Computed values

BEEF-vdW gives the (110) surface plane of Ba2Pt3 [No. 64] (4.9 Å thick) (remark: doubtful: it includes the strain energy of another functional's geometry) a surface energy of 0.8 J/m².
r²SCAN predicts that Ca2ScTaO6 [No. 225] has a mean electron effective mass of 0.56 electron masses.
HSE gives neutral antisite In on the Mg sublattice (site 4 of 4) in Sr2Mg5In3 [No. 115] (30 atoms per supercell, pure elements as reference) (remark: doubtful: it includes the strain energy of another functional's geometry) a formation energy of -0.8 eV.
r2SCAN-L predicts that YbAu2 [No. 139] has a density of states within about 0.4 eV of the Fermi level of 0.304 states/eV per atom.
r²SCAN predicts that CaCuPtO4 [No. 74] has a theoretical widest gap near the Fermi level of 0.864 eV and a theoretical gap between filled and empty levels of 0.864 eV.
GGA-PBEsol gives the (100) surface plane of Ti5In2Bi [No. 139] (6.3 Å thick) a surface energy of 1.4 J/m².
r²SCAN predicts that the (001) surface plane of Pt2Ni [No. 141] (5.7 Å thick) has a mean distance to the nearest neighbour of 2.648 Å, a distance between the film's outermost nuclei of 3.902 Å and a shortest distance between two atoms of 2.623 Å.
GGA-PBEsol predicts that ordered Cd0.4Zn0.6Se0.4Te0.6 [No. 8] has a lowest optical phonon at the zone centre (negative if imaginary) of 39.67 cm⁻¹.
PBEsol+DMFT gives the (001) surface plane of Ti4CSb2 [No. 139] (14.0 Å thick) a largest lasting moment of a d shell in the paramagnet of 0.399 μB, a largest instantaneous moment of a d shell of 1.677 μB and a mass enhancement of the quasiparticles of 1.309.
r²SCAN gives the neutral Se vacancy (site 2 of 6) in YTlP2Se6 [No. 4] (40-atom supercell) a mean outward shift of the defect site's first shell of neighbours of -0.366 Å and a largest shift of a host atom of 0.374 Å.
rMS-RPBEl gives ScTi4Ir5 [No. 123] a density of states within about 0.2 eV of the Fermi level of 0.729 states/eV per atom.
PBEsol+D3 gives a substitutional Au impurity at the Mg site in wurtzite-derived magnesium germanium nitride (1/8 substitution) (remark: doubtful: it includes the strain energy of another functional's geometry) a substitution energy of 5.3 eV.
DFT-LDA predicts that the (10-10) surface plane of rhenium trioxide (ReO3) [No. 191] (15.4 Å thick) has a work function of 6.9 eV. In the lab, ReO3 (Pm-3m) shows a work function of 6.75 eV (polycrystalline thin film).
GGA-PBEsol predicts that the (110) surface plane of MnCo5 [No. 123] (3.4 Å thick) has a work function of 4.7 eV.
WC predicts that the (010) surface plane of Sc2WBiO8 [No. 65] (3.4 Å thick) (remark: doubtful: it includes the strain energy of another functional's geometry) has a surface energy of 1.0 J/m².
HSEsol predicts that the (11-20) surface plane of Ti3VCN3 [No. 160] (5.9 Å thick) has a theoretical band gap of 0.0 eV.
BEEF-vdW predicts that Pd substituting for Ti in TiAl2 [I41/amd] (1 in 8) has a substitution energy of 0.1 eV.
r²SCAN gives a substitutional Zr impurity at the Sc site (8-fold site) in Sc4Pt2PdAg [No. 166] (1/16 substitution) a substitution energy of 0.7 eV.
WC gives Cd3CoO4 [No. 221] (remark: not the ground state; doubtful: it includes the strain energy of another functional's geometry) an energy of mixing from CdO and CoO in the Fm-3m structure of 123.0 meV/atom.
r2SCAN-L predicts that a neutral Si vacancy in Nb4AuSiC2 [P-6m2] (32-atom cell, from the pure elements) (remark: doubtful: it includes the strain energy of another functional's geometry) has a formation energy of 1.6 eV.
HSE gives a substitutional Sb impurity at the Nb site in NbMo2CrN4 [No. 156] (1/4 substitution) a density of states within about 0.4 eV of the Fermi level of 0.341 states/eV per atom.
GAM gives the (100) surface of Ta4W [I4/m] (7.3 Å film) a work function of 3.9 eV.
r2SCANh predicts that Na3NpO4 [Fmmm] (remark: doubtful) has a theoretical widest gap near the Fermi level of 0.678 eV.
optB88-vdW predicts that Au substituting for Ti in Ruddlesden–Popper Sr3Ti2O7 [I4/mmm] (1 in 8) (remark: doubtful: it includes the strain energy of another functional's geometry) has a substitution energy of 11.7 eV.
PET-OMat-S (machine-learned potential) gives RuCoAl2 [No. 65] a shear modulus (Hill average) of 102.0 GPa, a Young's modulus (Hill average) of 257.6 GPa, an elastic constant C11 of 275.9 GPa, an elastic constant C12 of 118.2 GPa, an elastic constant C13 of 133.9 GPa and an elastic constant C33 of 303.9 GPa.
HSE gives Ge7Si4C [No. 8] a density of states within about 0.4 eV of the Fermi level of 0.039 states/eV per atom.
HISS gives a substitutional Sn impurity at the Ni site in L10 NiFe (25% Sn doping) a density of states within about 0.4 eV of the Fermi level of 0.339 states/eV per atom, a spin polarisation near the Fermi level of -34.42 %, a net spin moment of the cell of 13.63 μB and a largest spin moment on one atom of 3.238 μB.
PET-OMAD-S (machine-learned potential) gives the (001) surface plane of PdAu2Cu2Zn2 [No. 12] (6.3 Å thick) a surface energy of 1.5 J/m².
r2SCAN+D3(BJ)-ATM gives neutral antisite Ir on the Si sublattice in TiIrSi [No. 62] (24 atoms per supercell, pure elements as reference) a formation energy of 2.3 eV.
HSE gives the (010) surface plane of MgRhSi2 [No. 63] (8.9 Å thick) (remark: doubtful: it includes the strain energy of another functional's geometry) a surface energy of 1.3 J/m².
HSEsol gives the (110) surface plane of Zr5Zn [No. 123] (8.9 Å thick) a density of states within about 0.2 eV of the Fermi level of 1.222 states/eV per atom.
r2SCAN+SOC predicts that Au2Cu2Sn3Bi [No. 156] has a density of states within about 0.2 eV of the Fermi level of 0.385 states/eV per atom.